Formula; Space group; System; Theory; Remark; Result
a-InGaZnO4 (low density, 4.75 g/cc); -; "In atom (neighbours O at 2.04, 2.06, 2.07 and 2.09 Å; nearest metal In at 3.04 Å; 2.32 Å from the defect) at an O vacancy (charge +1; the missing O was bonded to 2 In and 1 Ga; nearest metals Ga at 1.8 Å, In at 2.3 Å, In at 2.6 Å, Zn at 2.7 Å and Ga at 3.1 Å)"; LAK on r2SCAN geometries; "not checked against measurements; a learned potential made the glass; the isotropic part lacks core polarization; this form is never the stable one in HSE06"; "¹¹⁵In hyperfine tensor average (A_xx + A_yy + A_zz)/3 177 MHz; ¹¹⁵In hyperfine coupling tensor principal component (smallest in magnitude) 163 MHz; second-strongest principal hyperfine coupling to the indium-115 nucleus 168 MHz; principal ¹¹⁵In hyperfine coupling constant of greatest magnitude 200 MHz"
amorphous Al2O3 with 7.2 OH per nm²; -; "reaction [C4H9O3P]H* + HfCl4 → [C4H9O3P]HfCl3* + HCl at a full inhibitor layer of butylphosphonic acid (bound by BuPO3H2 + OH* → PC4H10O3* + H2O; 5.4 per nm²), less one molecule per cell,, 1.11 nm² cell, gas at 10 Pa"; transition-state theory on rev-vdW-DF2//r2SCAN+rVV10; "not checked against measurements; one patch of a glass that a learned potential made; the reference layer relaxed to a lower form; the slab has a lower form; with estimated vibrations"; "Arrhenius activation energy E_a with the adsorbed state as initial state, T = 250 °C 0.61 eV; common logarithm of the forward reaction rate coefficient (per second, from the adsorbed state) at 250 °C 7.2; base-10 logarithm of the reactive sticking coefficient, 250 °C -3.8"
atomic H coadsorbed with a pre-existing F adlayer (13.0 atoms nm⁻²) on Al-terminated RuAl(100); -; 1.07 nm² surface supercell; r2SCAN+rVV10//rev-vdW-DF2; "the same calculation in rev-vdW-DF2 missed its lab check on clean surfaces; the surface itself rearranges"; "E_form (ref. H2(g)) -0.54 eV; E_ads − E_ads(clean surface), positive if weaker -0.44 eV"
H2O adsorbed on bare TiN(111), ending in Ti; -; coverage 1.08 per nm², intact; RPBE; "the slab's magnetism is unchecked; at best metastable, as a reacted form is lower in r2SCAN+rVV10"; min. d(O–Ti), adsorbate O to surface Ti 2.28 Å
the reaction SiCl2I* → SiCl2* + I* on Mo/Si-terminated tetragonal MoSi2(110); -; -; r2SCAN+rVV10//rev-vdW-DF2; "the same calculation in rev-vdW-DF2 missed its lab check; the top lies below the separated reactants or products"; activation energy from the adsorbed reactant 0.01 eV
reaction SiH3N(CH3)2* → N(CH3)2* + SiH3* on Si-terminated IrSi(011) (axes b < a < c); -; -; optB88-vdW//rev-vdW-DF2; "not checked against measurements; a pose with a barely broken bond is lower"; reaction energy for separately adsorbed reactants and products -0.69 eV
cyclo[CH(SiCl2)CHCHCHCH]* on Si-terminated NbSi2(10-12); -; -; rev-vdW-DF2; -; "minimum bond length from adsorbed-species silicon to surface niobium 2.63 Å; shortest bond from adsorbate Si to surface Si 2.92 Å; minimum bond length from adsorbed-species chlorine to surface niobium 2.77 Å; minimum bond length from adsorbed-species carbon to surface silicon 1.94 Å; minimum bond length from adsorbed-species carbon to surface niobium 2.73 Å; longest intra-adsorbate Cl-Si bond length 2.27 Å"
cyclo[C(CHCH)CH(O)CHCHCHCH]_ads → cyclo[C(CHC)CH(O)CHCHCHCH]_ads + H_ads at the ruthenium (10-11) surface; -; -; optB88-vdW//rev-vdW-DF2; the same calculation in rev-vdW-DF2 missed its lab check; activation energy from the adsorbed reactant 0.49 eV
P-substituted 2H-MoSe2 (P63/mmc, 1.56% of Se replaced, N_P = 5.0×10²⁰ cm⁻³); -; layered bulk crystal, periodic neutral dopants, pristine r2SCAN+rVV10 cell, no SOC; r2SCAN on r2SCAN+rVV10 geometries; not checked against measurements; "energy of the conduction valley at 0.25 of the way from K to H relative to the band edge (undoped host) 0.179 eV; change on doping in the energy of the conduction valley at 0.25 of the way from K to H relative to the band edge -0.017 eV; depth of the valence valley at K below the valence band edge (undoped host) 0.323 eV; change on doping in the depth of the valence valley at K below the valence band edge 0.029 eV"
acetylacetone (enol) adsorbed on hydroxylated monoclinic HfO2(001), with 7.6 bridging OH per nm²; -; associative (non-dissociative) adsorption at 0.95 nm⁻²; RPA+rSE@PBEsol//r2SCAN+rVV10; "not checked against measurements; at best metastable, as a reacted form is lower in r2SCAN+rVV10"; ΔE_ads (negative means binding) -1.18 eV
SiH2I2* -> SiHI2* + H* on δ-Ni2Si(100) with Ni termination, in the b < a < c setting; -; -; RPBE//rev-vdW-DF2; "it probably has a faster way to split; the top lies below the separated reactants or products"; transition-state level on the energy profile, with the gas-phase reactant as zero -1.42 eV
CH3NCNCH3 adsorbed on Si-terminated CoSi2(111) precovered with 16.1 Si per nm²; -; 1.12 nm² cell; rev-vdW-DF2; -; "minimum bond length from adsorbed-species carbon to surface silicon 2.01 Å; minimum bond length from adsorbed-species nitrogen to surface silicon 1.77 Å; longest intra-adsorbate C-N bond length 1.47 Å"
indium- and fluorine-doped TiO2 anatase (2 In in place of titanium and 2 F in place of oxygen in 8 formula units); -; most stable of the configurations tested, unstressed P-421m structure; r2SCAN+rVV10; not checked against measurements; "fraction of O character at the top of the valence band 0.92; normalised weight w_Ti at the conduction band edge 0.98"
SnCl2 adsorbed on α-cristobalite SiO2(101) with 4.9 single silanols per nm²; -; coverage 0.61 per nm², intact; ωB97M-V//r2SCAN+rVV10; the same calculation in r2SCAN+rVV10 missed its lab check; ΔE_ads (negative means binding) -1.08 eV
H-covered Si(001)-2×1; -; "band of the bend of SiH bonded to three Si (mixed with the rock of BH2 bonded to Ge and Si; the lower in wavenumber of 2 such; one mode per cell) at the reacting site after the step BH3(g) + H* → BH2* + H2(g) (at a surface Ge atom next to Si), 2.4 nm² cell"; rev-vdW-DF2; "not checked against measurements; the product may have lower forms"; per-cell infrared absorption intensity for light polarized normal to the surface 0.0 km/mol
amorphous In-Ga-Zn oxide (In:Ga:Zn = 4:2:3); -; "In atom (bonded to 5 O; to 6 O without the defect; 2.60 Å from the defect) at an O vacancy (charge +2; the missing O was bonded to 4 In; nearest metals In at 2.3 Å, In at 2.3 Å, In at 2.6 Å, In at 2.6 Å and In at 3.3 Å)"; HSE06 on r2SCAN geometries; "such values missed their lab check, which had only other elements; a learned potential made the glass"; ¹¹⁵In nuclear quadrupole coupling constant (C_Q) -271 MHz
amorphous sp²-bonded BN; -; one NH3 molecule, at one cell's bottleneck, in a ring of 8 B and 8 N atoms, centred 1.71 Å from the nearest atom of the undisturbed glass, closest contact H to B 1.95 Å; transition-state theory on r2SCAN+rVV10; "not checked against measurements; the glass is a bond-switching model; may hold only below about 10^-11 Pa; for the intact gas, which may also react with the glass; a lower path may be missing; uncertain by an order of magnitude or more; a real film may be far more permeable"; decadic logarithm of the gas permeability coefficient in mol·m⁻¹·s⁻¹·Pa⁻¹ for that cell at infinite dilution and 25 °C -58.4
anatase TiO2; I4_1/amd, No. 141; Y_Ti, charge +1, spin 1, about D2d symmetry, nucleus: Y with 6 O at 2.14 to 2.33 Å, part of the defect, 2.33 Å from the atom with the most spin; PBEsol on HSE06 geometries; "a lower, rearranged state exists; the isotropic part lacks core polarization"; "⁸⁹Y isotropic hyperfine coupling constant 4.15 MHz; ⁸⁹Y uniaxial hyperfine constant (A∥ − a_iso)/2 0.26 MHz"
gas-phase reaction TiCl3(NMe2) → TiCl2(NMe2) + Cl; -; -; a collision-limit estimate on ωB97M(2)//PBE0-D3(BJ); not checked against measurements; "log10 k_∞ (s⁻¹), upper bound, 200 °C -28.1; log10 k_∞ (s⁻¹), upper bound, 300 °C -20.3; log10 k_∞ (s⁻¹), upper bound, 400 °C -14.8"
the gas-phase dissociative electron attachment e⁻ + SbOCl → SbCl + O⁻; -; -; PBE0-D3(BJ)//ωB97X-D3(BJ); not checked against measurements; reaction threshold energy from thermochemistry at 0 K 2.90 eV
bare Mo(110) versus amorphous SiO2 with 4.1 F per nm²; -; "initial uptake of MoCl5 after the inhibitor (dimethylamino)trimethylsilane (100 Pa; a full layer wherever it stays), 10 Pa precursor partial pressure"; transition-state theory on r2SCAN+rVV10 (no better than guessing on published processes); "this method missed its lab check on sticking probabilities; first steps on ideal surfaces, not a film's selectivity; one patch of a glass that a learned potential made; the limits are for a further step that takes 1 s or no time; the slab has a lower form; this approach missed its lab check on selectivity; uptake on Mo(110) may be too high; uptake on fluorinated SiO2 is rough"; "lower limit of log10 of the uptake rate on Mo(110) over that on fluorinated SiO2 (250 °C) 10.7; lower limit of log10 of the uptake rate on Mo(110) over that on fluorinated SiO2 (400 °C) 9.4; lower limit of log10 of the uptake rate on Mo(110) over that on fluorinated SiO2 (550 °C) 8.6; upper limit of log10 of the uptake rate on Mo(110) over that on fluorinated SiO2 (250 °C) 13.8; upper limit of log10 of the uptake rate on Mo(110) over that on fluorinated SiO2 (400 °C) 14.8; upper limit of log10 of the uptake rate on Mo(110) over that on fluorinated SiO2 (550 °C) 15.4"
tetragonal ZrO2; -; Ru_Zr; DD-RSH-CAM; -; emission FWHM at 300 K for hole capture in charge state -1 0.66 eV
Ce-substituted ZrO2 (monoclinic, P21/c) with a Ce cation fraction of 12.5%; -; on a (001) polar-phase template at +2% epitaxial strain, in its own energetically favored orientation, one Zr28Ce4O64 quasirandom configuration; r2SCAN meta-GGA; not checked against measurements; "mean static k value at fixed strain 21.9; clamped static ε_⊥ with the long axis and the twofold axis in-plane 24.3; average ion-clamped dielectric constant ε_∞ 5.06; smallest eigenvalue of the static ε_r tensor at zero strain change 19.0; middle principal static relative permittivity at fixed strain 22.3; largest principal static ε_r at constant strain 24.3"
ZB InP; -; B_i, chemical potentials referenced to the elemental phases; rev-vdW-DF2 with HSE06 band edges; "a lower state may be missing; not checked against measurements"; "defect formation energy at mid-gap 3.26 eV; equilibrium charge state for a mid-gap Fermi level 1 e"